Crystal & Space group & Case & Functional & Remark & Result \\
\hline
hexagonal lanthanum oxide & - & Al_{La}-F_{O} associate, charge +1, at a 6-fold site of O, Cs symmetry, local vibrational mode: the 2nd highest of 4 & r2SCAN & its lab check passed, but had no case like this & harmonic vibrational wavenumber 670 cm^-1; harmonic mode frequency ω (70-site supercell, Brillouin zone sampled at one point) 672 cm^-1 \\
hafnium oxide & No. 29 & C_{O}-C_{O} associate, charge +4, at a 4-fold site of O, C1 symmetry, local vibrational mode: the 2nd highest of 4 & PBEsol at r2SCAN's lattice & its lab check passed, but had no case like this & harmonic vibrational wavenumber 1091 cm^-1 \\
otherwise H-covered Si(110) & - & band of the bend of SiH bonded to three Si (4 modes per cell) beside the reacting site before the step SiH3CH3(g) → SiH3* + CH3* (at two bonded surface atoms (bare Si and bare Si)), 1.3 nm² cell & r2SCAN+rVV10 & - & intensity-weighted centroid of the harmonic frequencies 630 cm^-1; harmonic frequency with H replaced by D 470 cm^-1 \\
bixbyite indium oxide & No. 206 & Ti_{In}-O_{i} associate, charge -1, C1 symmetry, local vibrational mode: the 3rd highest of 4 & RPBE at r2SCAN's lattice & its lab check passed, but had no case like this & harmonic vibrational wavenumber 680 cm^-1 \\
monoclinic gallium oxide & - & Al_{Ga}-Si_{Ga} associate, charge +1, at a 6-fold site of Ga and a 4-fold site of Ga, Cs symmetry, local vibrational mode: the 3rd highest of 4 & r2SCAN & its lab check passed, but had no case like this & harmonic vibrational wavenumber 858 cm^-1; harmonic LVM frequency ω with ³⁰Si instead of ²⁸Si as the defect Si atom 849 cm^-1 \\
hafnium silicate & No. 141 & P_{Si}-Si_{Hf} associate, charge -1, C1 symmetry, local vibrational mode: the only one, mainly a stretch of O-P & HSE06 at r2SCAN's lattice & its lab check passed, but had no case like this; may lie within the host's longitudinal optical band & harmonic vibrational wavenumber 1188 cm^-1 \\
magnesium oxide & No. 225 & F_{O}-H_{i} associate, charge 0, C3v symmetry, local vibrational mode: the 2nd highest of 2 & r2SCAN & - & harmonic vibrational wavenumber 1387 cm^-1; harmonic frequency with the defect's H replaced by D 1006 cm^-1 \\
OH-terminated amorphous SiO2 (4.1 OH nm⁻²) & - & band of the Si-O stretch of O bonded to Hf and Si (mixed with the symmetric Hf-O stretch of O bonded to Hf and Si; the highest in wavenumber of 3 such; one mode per cell) at the reacting site after the step O-H* + (O)2HfCl2* → (O)3HfCl* + HCl (earlier: HfCl4 binds at O-H and loses Cl as HCl, then the grafted group loses Cl as HCl to another O-H), cell area 1.5 nm² & PBEsol & such values missed their lab check in r2SCAN+rVV10; one small patch, and a learned potential made the glass; the product may have lower forms & ω_harm 1070 cm^-1 \\
pristine Mo(110) & - & band of the antisymmetric deformation of CH3 bonded to three Mo (the higher in wavenumber of 2 such; one mode per cell) at the reacting site before the step Me* → CH2* + H* (earlier: Me is adsorbed alone), cell area 1.1 nm² & r2SCAN+rVV10 & such values missed their lab check in r2SCAN+rVV10 & ω_harm 1344 cm^-1; harmonic frequency with H replaced by D 973 cm^-1 \\
hydroxylated α-Al2O3(0001), with 15.3 bridging OH per nm² & - & band of the bend of CH bonded to two C and Ru (mixed with the C-C stretch of CH bonded to two C and Ru; wag of CH2 bonded to two C; the highest in wavenumber of 7 such; 2 modes per cell) at the reacting site after the step Ru(chd)(CO)3 → Ru(chd)(CO)2* + CO (chd = 1,3-cyclohexadiene), 1.4 nm² cell & rev-vdW-DF2 & such values missed their lab check in r2SCAN+rVV10; the product may have lower forms & intensity-weighted centroid of the harmonic frequencies 1390 cm^-1 \\
bare GaN(10-10) & - & band of the symmetric N-C stretch of CH3 bonded to N (mixed with the rock of CH3 bonded to N; one mode per cell) at the reacting site after the step SiMe3(NMe2) → SiMe3* + NMe2*, 1.0 nm² cell & PBEsol & the product may have lower forms & ω_harm 963 cm^-1 \\
cubic zinc telluride & - & Vac_{Te}-H_{i} associate, charge +1, C2v symmetry, local vibrational mode: the 2nd highest of 4 found about its light atoms, a bend or wag of H across its bonds to Zn and Zn & r2SCAN & - & harmonic vibrational wavenumber 731 cm^-1; harmonic mode frequency ω (64-site supercell, Brillouin zone sampled at one point) 739 cm^-1; harmonic frequency with the defect's H replaced by D 521 cm^-1 \\